formula; space group; theory; theoretical Eg (direct) [eV]
Sr2OF2; #65; HSE06@PBE; 4.730